Simulation summary

DFT (r2SCAN) gives an O atom (bonded to 3 In and 1 Zn; 2.91 Å from the defect) at an O vacancy holding two H (charge +2; as one H on metal and a hydroxyl; the missing O was bonded to 1 In and 2 Ga; nearest metals Ga at 1.9 Å, In at 2.1 Å, Ga at 2.5 Å, In at 3.1 Å and Ga at 3.5 Å) in amorphous 2:3:1 indium-gallium-zinc oxide (remark: not checked against measurements; a learned potential made the glass; without the cell's charged background, about 0.2 eV higher per unit of positive charge; with the core hole its sign may differ) an O 1s XPS binding energy shift (initial-state approximation) referenced to the mean of all O sites in the defect-free film of 0.41 eV and an initial-state ΔBE(O 1s) vs. the same atom without the defect of 0.30 eV.
DFT (r2SCAN) predicts that an O atom (bonded to 2 In and 2 Zn; 1.99 Å from the defect) at interstitial H (charge -1; as a hydroxyl; nearest metals Zn at 2.5 Å, Zn at 2.6 Å, Zn at 2.6 Å, In at 2.7 Å and In at 2.7 Å) in amorphous ternary oxide containing indium and zinc in a mole ratio of 1 to 2 (remark: not checked against measurements; a learned potential made the glass; it may ionize in a larger cell; metals trap two of the electrons, and in HSE06 such forms are almost never as stable as charge +1; includes a lasting rearrangement of the glass; without the cell's charged background, about 0.2 eV higher per unit of positive charge; with the core hole its sign may differ) has an O 1s XPS binding energy shift (initial-state approximation) referenced to the mean of all O sites in the defect-free film of 0.41 eV and an initial-state ΔBE(O 1s) vs. the same atom without the defect of 0.09 eV.